formula, symmetry, method, total magnetic moment per atom [Bohr magnetons per atom]
P4S5, P21/m, r²SCAN+D4, 0.0
FeRh10B3, Fm-3m, r2SCAN meta-GGA, 0.6
Ti2ReB2, P4/mbm, DFT (PBEsol), 0.0
ScAl2CON, R-3m, r2SCAN meta-GGA, 0.0
Sb2AsSe2, C2/m, r²SCAN+rVV10, 0.0
BaZnF4, Cmc21, r2SCAN meta-GGA, 0.0
Ta2CoB2, Immm, r2SCAN meta-GGA, 0.0
Hg2SnSiP4, I-4, r2SCAN meta-GGA, 0.0
MgTeF6, R-3, r2SCAN meta-GGA, 0.0
Na3BO3, P21/c, r2SCAN meta-GGA, 0.0
CoHPO3·H2O, Pca21, r²SCAN+U+rVV10, 0.0
scheelite-type HfGeO4, -, r2SCAN meta-GGA, 0.0